Calculations on the 28 Ga atoms in amorphous In-Ga-Zn-O (In:Ga:Zn = 2:2:1) (quenched sample no. 4, free of defects) with r2SCAN meta-GGA (remark: not checked against measurements; a learned potential made the glass) yield a standard deviation of the initial-state Ga 1s core-level shift across atoms of 0.21 eV, a lowest Ga 1s binding energy relative to the mean over Ga atoms (initial state) of -0.43 eV and a largest upward shift of the Ga 1s core-level binding energy from its site-averaged value (initial-state model) of 0.43 eV.